## In4PSb3 [R3m], (11-20) surface, 11.2 Å film
r²SCAN results
avg. NN distance rNN: 2.717 angstrom
film thickness (nucleus to nucleus): 9.910 angstrom
shortest interatomic contact: 2.510 angstrom

## Cu6SeS3Cl4 [R3]
MACE-MPA-0 (machine-learned potential) results
B0: 42 GPa

## Y2Pt3PdGa4 [P-4m2], neutral Y monovacancy (V_Y), cell size N_atoms = 30
r²SCAN results
density of states N(E) averaged over approximately EF ± 0.4 eV: 0.531 states/eV per atom

## Co4PdNi [P-6m2]
GGA-PBEsol results
theoretical band-gap energy: 0.0 eV